Simulation summary

Compound  Symmetry  Case  Functional  Quadrupole coupling eQVzz/h of ¹¹⁵In [MHz]  Net spin on the atom (in its Voronoi cell) [electrons]
bixbyite In$_{2}$O$_{3}$  Ia$\bar{3}$  bromine substitutional on oxygen (Br$_{O}$), charge +2, spin 1/2, about C1 symmetry, nucleus: In with 4 O at 2.05 to 2.13 Å and 1 Br at 2.48 Å, 2.54 Å from the atom with the most spin  DD-PBE0 on HSE06 geometries  353  -0.002
InGaZnO$_{4}$  P2/m  lithium–zinc complex (Li$_{Zn}$–Zn$_{Ga}$), Ga and Zn ordered in rows, charge +1, spin 3/2, about C1 symmetry, nucleus: In with 6 O at 2.15 to 2.24 Å, 4.45 Å from the atom with the most spin  PBEsol on HSE06 geometries  181  0.000
β-Ga2O3  C2/m  Fe on Ga's site next to In on Ga's site, charge 0, spin 5/2, on the Ga site with 6 O at a mean 2.00 Å and the Ga site with 6 O at a mean 2.00 Å, about C1 symmetry, nucleus: In with 6 O at 2.08 to 2.19 Å, part of the defect, 3.1 Å from the atom with the most spin  DD-PBE0 on HSE06 geometries  104  0.002